First-principles data

CaPd3S4 [Pm-3n], neutral Pd vacancy, 32-atom cell
functional: r2SCAN-L
calculated energy of the lowest unoccupied state relative to the highest occupied state: 0.000 eV

monoclinic Pt₃S₇SeSn [Cm, monoclinic], substitutional Au impurity at the Pt site (site 3 of 3), 16.7% Au-doped
functional: HSE06+D3(BJ)
remark: doubtful: the run may have ended in a false, metastable or unconverged electronic or spin state
calculated energy of the lowest unoccupied state relative to the highest occupied state: 0.000 eV
total magnetization of the cell: 0.000 Bohr magnetons
largest local spin magnetic moment μ_spin: 0.000 Bohr magnetons

gamma-GaSe [R3m], V substituting for Ga (site 2 of 2), 25% V
functional: DFT-LDA
remark: doubtful: the moment doesn't fit the electron count, so bands are partly filled on this k-mesh
calculated energy of the lowest unoccupied state relative to the highest occupied state: 0.000 eV

trigonal CdSeTe₅Zn₅ [P3m1, trigonal], substitutional I impurity at the Se site, 1 of 4 replaced
functional: HSE06 hybrid DFT
calculated energy of the lowest unoccupied state relative to the highest occupied state: 0.000 eV

rhombohedral Hf₄O [R3̄, rhombohedral], neutral vacant Hf site (13-fold site), 30-atom supercell
functional: TM
calculated energy of the lowest unoccupied state relative to the highest occupied state: 0.000 eV

orthorhombic AsGa₇Sb₆ [Imm2, orthorhombic]
functional: PBEsol+D3(BJ)
calculated energy of the lowest unoccupied state relative to the highest occupied state: 0.000 eV

trigonal CaF₆InV [P312, trigonal], neutral interstitial Ca, 27-atom supercell
functional: MS-PBEl
calculated energy of the lowest unoccupied state relative to the highest occupied state: 0.000 eV

rhombohedral B₂Ga₂O₇Sr [R32, rhombohedral], substitutional Ge impurity at the B site, 1 of 8 replaced
functional: DFT-LDA
calculated energy of the lowest unoccupied state relative to the highest occupied state: 0.697 eV

monoclinic AsIn₄P₂Sb [Pm, monoclinic], neutral vacant P site (site 4 of 4), 32-atom supercell
functional: HSE06 hybrid DFT
calculated energy of the lowest unoccupied state relative to the highest occupied state: 0.000 eV

orthorhombic CdPb₃SeTe₃ [Pmmm, orthorhombic], neutral vacant Pb site (site 2 of 2), 32-atom supercell
functional: DFT (PBEsol)
calculated energy of the lowest unoccupied state relative to the highest occupied state: 0.000 eV

monoclinic BaCs₂S₄Th [P2/m, monoclinic], substitutional As impurity at the S site (next to 1 Th), 6.25% As-doped
functional: HSE06 hybrid DFT
calculated energy of the lowest unoccupied state relative to the highest occupied state: 1.245 eV
total magnetization of the cell: 1 Bohr magnetons
largest local spin magnetic moment μ_spin: 0.596 Bohr magnetons

h-GaTe, substitutional P impurity at the Ga site, 25% P-doped
functional: HSE06+D3(BJ)
calculated energy of the lowest unoccupied state relative to the highest occupied state: 0.000 eV

Hf2ZrTiSe8 [P1], Cl substituting for Se (site 4 of 8), 1 in 16
functional: rev-vdW-DF2
calculated energy of the lowest unoccupied state relative to the highest occupied state: 0.000 eV

Sc2CrH6 [Fm-3m], V substituting for Cr, 1 in 4
functional: AM05
calculated energy of the lowest unoccupied state relative to the highest occupied state: 0.000 eV

cassiterite (O₂Sn), substitutional Li impurity at the Sn site, 1 of 8 replaced
functional: DD-r2SCANH
calculated energy of the lowest unoccupied state relative to the highest occupied state: 0.970 eV

orthorhombic AlGa₃P₂Sb₂ [Cmm2, orthorhombic], neutral vacant Al site, 32-atom supercell
functional: r2SCAN meta-GGA
calculated energy of the lowest unoccupied state relative to the highest occupied state: 0.000 eV

monoclinic CuScSe₂ [P2/m, monoclinic], substitutional Br impurity at the Se site (next to 2 Cu and 3 Sc), 25% Br-doped
functional: MS1
calculated energy of the lowest unoccupied state relative to the highest occupied state: 0.000 eV

In4NP2As [Pm]
functional: HSE06 hybrid DFT
calculated energy of the lowest unoccupied state relative to the highest occupied state: 0.087 eV

monoclinic AsGa₂In₃Sb₄ [C2, monoclinic]
functional: DFT-LDA
calculated energy of the lowest unoccupied state relative to the highest occupied state: 0.000 eV

In4Ga3AlSb8 [Pm], neutral Sb vacancy (site 2 of 8), 32-atom cell
functional: optPBE-vdW
calculated energy of the lowest unoccupied state relative to the highest occupied state: 0.000 eV

SiGe [R3m], neutral Si vacancy (site 8 of 8), 48-atom cell
functional: DFT-LDA
calculated energy of the lowest unoccupied state relative to the highest occupied state: 0.000 eV

hexagonal BaNiO₃ [P6₃mc, hexagonal], substitutional Ru impurity at the Ni site, 1 of 6 replaced
functional: mTASK
calculated energy of the lowest unoccupied state relative to the highest occupied state: 0.429 eV

Cs2NaIrCl6 [P-3m1], O substituting for Cl, 1 in 18
functional: DFT (PBEsol)
calculated energy of the lowest unoccupied state relative to the highest occupied state: 0.159 eV

rhombohedral Be₂MgS₅Zn₂ [R3m, rhombohedral], substitutional Al impurity at the Zn site (site 2 of 2), 1 of 6 replaced
functional: DD-r2SCANH
calculated energy of the lowest unoccupied state relative to the highest occupied state: 0.000 eV

La2Hf3O9 [I23], In substituting for Hf, 1 in 6
functional: RS-DDH
calculated energy of the lowest unoccupied state relative to the highest occupied state: 2.548 eV
total magnetization of the cell: 1 Bohr magnetons
largest local spin magnetic moment μ_spin: 0.431 Bohr magnetons

tetragonal Ga₂Te₃ [I4₁md, tetragonal], substitutional As impurity at the Te site (2-fold site), 1 of 18 replaced
functional: r2SCAN meta-GGA
calculated energy of the lowest unoccupied state relative to the highest occupied state: 0.315 eV

orthorhombic Cd₂OS [Pnma, orthorhombic], neutral vacant Cd site (4-fold site), 32-atom supercell
functional: DFT (PBEsol)
calculated energy of the lowest unoccupied state relative to the highest occupied state: 0.000 eV

tetragonal Ga₂In₅Sb₇ [I4̄m2, tetragonal], substitutional S impurity at the Sb site (site 3 of 4), 1 of 14 replaced
functional: DFT-LDA
calculated energy of the lowest unoccupied state relative to the highest occupied state: 0.000 eV

gamma-InSe [R3m], Ga substituting for Se (site 2 of 2), 1 in 14
functional: vdW-DF3-opt2
calculated energy of the lowest unoccupied state relative to the highest occupied state: 0.000 eV

orthorhombic AlNiO₄Sc [Imma, orthorhombic], neutral vacant Sc site, 28-atom supercell
functional: N12
remark: not the ground state
calculated energy of the lowest unoccupied state relative to the highest occupied state: 0.000 eV

monoclinic As₅Ga₂In₃ [C2, monoclinic], substitutional Sn impurity at the As site (site 2 of 3), 1 of 15 replaced
functional: r2SCAN meta-GGA
calculated energy of the lowest unoccupied state relative to the highest occupied state: 0.000 eV

cubic Ru₃Sn₇ [Im3̄m, cubic], substitutional Os impurity at the Ru site, 1 of 12 replaced
functional: r2SCAN+rVV10
calculated energy of the lowest unoccupied state relative to the highest occupied state: 0.000 eV